Crystal & Symmetry & Case & Method & Remark & Formation energy [eV] \\
\hline
SnO2 & P42/nmc & neutral O vacancy, 24-atom cell, Sn-rich & SevenNet-0 (machine-learned potential) & - & 1.0 \\
GeSb2Se2Te2 & - & neutral Se vacancy (6-fold site) in a sheet, 28-atom cell, from the pure elements & DFT-PBEsol & doubtful: it includes the strain energy of another functional's geometry & 1.8 \\
TaNbS4 & P-6m2 & neutral C interstitial, 24-atom cell, from the pure elements & DFT-PBE & doubtful: it includes the strain energy of another functional's geometry & 3.2 \\
In6AlAs7 & P1 & neutral As vacancy (site 5 of 7), 28-atom cell, from the pure elements & AM05 & doubtful: it includes the strain energy of another functional's geometry & 2.4 \\
Ga$_4$TeSe$_3$ & P3m1 & point defect $\mathrm{V_{Se}}^{0}$ (site 2 of 3), 32-atom supercell, elemental reference states & PET-OMAD-S+D3(BJ) (machine-learned potential) & - & 3.0 \\
Hf$_2$ZrSnO$_8$ & Fmm2 & point defect $\mathrm{Sn_{i}}^{0}$, 24-atom supercell, elemental reference states & DFT (r2SCAN) & - & 9.8 \\
CdCl2-type CdBr$_2$ & - & point defect $\mathrm{Br_{i}}^{0}$, 36-atom supercell, Br-rich conditions & MACE-MPA-0+D3(BJ) (machine-learned potential) & - & 1.2 \\
zinc-blende CdS & F$\bar{4}$3m & point defect $\mathrm{V_{Cd}}^{0}$, 32-atom supercell, Cd-rich conditions & MACE-MPA-0+D3(BJ) (machine-learned potential) & - & 2.7 \\
antiferroelectric orthorhombic PbHfO$_3$ & - & point defect $\mathrm{V_{Pb}}^{0}$ (8-fold site), 40-atom supercell, elemental reference states & DFT (r2SCAN) & doubtful: it includes the strain energy of another functional's geometry & 4.7 \\
W$_3$Ag & Pm$\bar{3}$m & point defect $\mathrm{W_{Ag}}^{0}$, 32-atom supercell, W-rich conditions & DFT-PBEsol & - & 2.2 \\
HfZr$_3$O$_8$ & Amm2 & point defect $\mathrm{V_{O}}^{0}$ (site 4 of 6), 24-atom supercell, elemental reference states & WC & doubtful: it includes the strain energy of another functional's geometry & 6.4 \\
NaBiAsBr & R3m & point defect $\mathrm{V_{Bi}}^{0}$, 28-atom supercell, elemental reference states & PBE+D3(BJ) & doubtful & 3.0 \\
Sc$_3$InAl$_2$N$_6$ & P4mm & point defect $\mathrm{Al_{In}}^{0}$, 48-atom supercell, elemental reference states & DFT (r2SCAN) & - & -3.0 \\
Hf$_2$ZrTiO$_8$ & Pmm2 & point defect $\mathrm{Zr_{Hf}}^{0}$ (site 1 of 2), 24-atom supercell, elemental reference states & DFT-PBEsol & doubtful: it includes the strain energy of another functional's geometry & 0.3 \\
YAuPb & F-43m & neutral Au-on-Y antisite, 24-atom cell, from the pure elements & WC & doubtful: it includes the strain energy of another functional's geometry & 3.6 \\
WMoTe$_4$ & P$\bar{6}$m2 & point defect $\mathrm{Mo_{Te}}^{0}$ (next to 3 Mo), 24-atom supercell, elemental reference states & DFT (r2SCAN) & doubtful: it includes the strain energy of another functional's geometry & 4.3 \\
Ta$_2$TiC$_3$ & P$\bar{3}$m1 & point defect $\mathrm{V_{Ta}}^{0}$, 24-atom supercell, elemental reference states & PET-OMAD-S (machine-learned potential) & - & 5.7 \\
alpha-SnO & P4/nmm & neutral O vacancy, 32-atom cell, O-rich & MACE-MPA-0 (machine-learned potential) & doubtful: it includes the strain energy of another functional's geometry & 3.8 \\
LaCu$_2$Ge$_2$ & I4/mmm & point defect $\mathrm{V_{La}}^{0}$, 25-atom supercell, elemental reference states & DFT (LDA) & doubtful: it includes the strain energy of another functional's geometry & 4.8 \\
Si$_2$GeSn & P3m1 & point defect $\mathrm{Si_{Sn}}^{0}$, 36-atom supercell, elemental reference states & r2SCAN+rVV10 & doubtful: it includes the strain energy of another functional's geometry & -0.4 \\
RuCoAl$_2$ & P4/mmm & point defect $\mathrm{Ru_{Co}}^{0}$, 32-atom supercell, elemental reference states & MACE-MPA-0 (machine-learned potential) & - & -0.1 \\
Cu2ScAlO4 & P2/m & neutral Al vacancy, 32-atom cell, from the pure elements & DFT-PBEsol & - & 8.4 \\
NbW$_3$Se$_8$ & Pmm2 & point defect $\mathrm{V_{Se}}^{0}$ (site 1 of 4), 24-atom supercell, elemental reference states & r2SCAN+D3(BJ) & - & 3.6 \\
magnesiochromite (MgCr$_2$O$_4$) & - & point defect $\mathrm{Cr_{Mg}}^{0}$, 28-atom supercell, elemental reference states & DFT-PBE & not the ground state & 3.5 \\
InGa$_3$Se$_4$ & P3m1 & point defect $\mathrm{V_{Se}}^{0}$ (site 2 of 4), 32-atom supercell, elemental reference states & SevenNet-l3i5+D3(BJ) (machine-learned potential) & - & 2.5 \\
Mg4SnSiO8 & F-43m & neutral Sn-on-Mg antisite, 28-atom cell, from the pure elements & DFT-PBE & - & 5.2 \\
In$_5$GaSe$_6$ & - & point defect $\mathrm{Ga_{Se}}^{0}$ (site 5 of 6) in a sheet, 36-atom supercell, elemental reference states & PET-OMat-S (machine-learned potential) & - & 2.8 \\
NaSbTe$_2$ & R$\bar{3}$m & point defect $\mathrm{V_{Te}}^{0}$, 28-atom supercell, elemental reference states & PET-OMat-S+D3(BJ) (machine-learned potential) & - & 2.0 \\
B$_3$NP$_2$ & Imm2 & point defect $\mathrm{P_{B}}^{0}$ (next to 2 N), 30-atom supercell, elemental reference states & DFT-PBEsol & - & 1.7 \\
Pb4CdSTe4 & Cm & neutral Te-on-Pb antisite (site 2 of 4), 30-atom cell, from the pure elements & DFT (LDA) & - & 1.7 \\
CdTe & I$\bar{4}$m2 & point defect $\mathrm{V_{Cd}}^{0}$, biaxially strained by +0.75% in the (001) plane, supercell of 32 atoms, tellurium-rich & DFT (LDA) & - & 1.5 \\
GaAl$_3$O$_6$ & R3 & point defect $\mathrm{V_{Al}}^{0}$ (site 3 of 3), 40-atom supercell, elemental reference states & revTPSS & doubtful: it includes the strain energy of another functional's geometry & 12.3 \\